Simulation summary

crystal & symmetry & case & theory & remark & ¹⁷O nuclear quadrupole coupling e²Qq/h [MHz] & Voronoi atomic spin population ρ [electrons] \\
\hline
quartz (silicon(IV) oxide) & #154 & P incorporated on the Si sublattice neighboring C incorporated on the O sublattice, charge +1, spin 1, about C1 symmetry, nucleus: O with 1 P at 1.53 Å and 1 Si at 1.66 Å, 2.64 Å from the atom with the most spin & r2SCAN on HSE06 geometries & - & -6.84 & 0.040 \\
monoclinic hafnium(IV) oxide & - & Co interstitial, charge 0, spin 1/2, about C1 symmetry, nucleus: O with 1 Co at 2.16 Å and 4 Hf at 2.18 to 2.29 Å, 2.16 Å from the atom with the most spin & r2SCAN on HSE06 geometries & - & -1.46 & 0.038 \\
α-Al2O3 & R-3c & vacancy of Al, charge +3, spin 2, about C1 symmetry, nucleus: O with 3 Al at 1.88 to 1.96 Å, with the most spin, mean of 3 alike & r2SCAN on HSE06 geometries & a lower, rearranged state exists; the state is in doubt; the ground state is unsure & -11.3 & 0.728 \\
indium gallium zinc oxide & #10 & S incorporated on the O sublattice, Ga and Zn ordered in rows, charge +1, spin 1/2, on the O site with 2 Ga and 2 Zn at a mean 2.03 Å, about Cs symmetry, nucleus: O with 1 Zn at 1.95 Å and 3 In at 2.17 to 2.18 Å, 2.94 Å from the atom with the most spin & r2SCAN on HSE06 geometries & this charge is never the stable one & -0.85 & 0.078 \\
monoclinic zirconium(IV) oxide & - & O self-interstitial, charge -1, spin 1/2, about C1 symmetry, nucleus: O with 1 O at 2.04 Å and 3 Zr at 2.10 to 2.21 Å, 2.04 Å from the atom with the most spin & r2SCAN on HSE06 geometries & this charge is never the stable one & -4.09 & 0.383 \\